DFT results

| Compound | Symmetry | Method | Remark | Result | experiment |
|---|---|---|---|---|---|
| LuAg₃Sc₂S₆ | P31m | DFT-r2SCAN | - | density 5.05 g cm⁻³; decomposition energy (negative if stable) 6 meV/atom; cohesive energy (E_coh) 4.66 eV atom⁻¹ | - |
| Ba₂Pt₃Ag₈Cd₆ | R3̄m | DFT-r2SCAN | - | K0 74 GPa | - |
| RhAuAl3 | P3m1 | DFT-r2SCAN | - | cell volume per atom 16.2 Å3/atom | - |
| CaNiSi | Pnma | DFT-PBEsol | - | magnetic moment per atom 0.00 μB per atom | - |
| Zr₂Ni₃Si | P6₃/mmc | DFT-r2SCAN | - | root mean square Fermi velocity 2.13 10⁵ m/s; Drude plasma frequency for E ∥ a 2.69 eV; ħω_p,b 2.69 eV; c-axis plasma frequency 2.45 eV | - |
| dicesium oxalate(211) slab | Pbam | r²SCAN+rVV10 | - | surface energy 0.33 J/m^2 | - |
| Zr₅PdSn₃ | P6₃/mcm | DFT-r2SCAN | - | formation enthalpy -0.66 eV atom⁻¹ | - |
| AcRh | P63/mmc | DFT-PBEsol | - | formation enthalpy -0.63 eV atom⁻¹ | - |
| ZnZr₂N₃ | R3m | DFT-r2SCAN | - | formation enthalpy -1.35 eV atom⁻¹ | - |
| SrCaY₂Sc₄Ga₂Si₂S₄ | P2₁/m | DFT-r2SCAN | - | cell volume per atom 21.0 Å3/atom | - |
| OsGa₂ | Fddd | r²SCAN+rVV10 | - | density 13.04 g cm⁻³; decomposition energy (negative if stable) 29 meV/atom; cohesive energy (E_coh) 5.10 eV atom⁻¹ | - |
| Sc5Hf3 | Amm2 | DFT-r2SCAN | the magnetic order is undecided | magnetic moment per atom 0.17 μB per atom | - |
| Cs₂Ca₆Au₂PbSb₃ | P4mm | r²SCAN+rVV10 | the magnetic order is undecided | maximum local moment m_max 0.24 Bohr magnetons; volume magnetization μ0M 0.02 T; magnitude of the spin polarization at the Fermi level 36 % | - |
| Ga3BO6 | Pnma | r²SCAN+rVV10 | - | magnetic moment per atom 0.00 μB per atom | - |
| BaWO4 | P21/c | DFT-r2SCAN | - | density 7.18 g cm⁻³; decomposition energy (negative if stable) 35 meV/atom; cohesive energy (E_coh) 6.40 eV atom⁻¹ | BaWO4 (tetragonal, I41/a): density 6.35 g/cm³ |
| VRu₃Ir₂(112̄1) slab | P6̄2m | DFT-r2SCAN | - | surface energy 3.05 J/m^2 | - |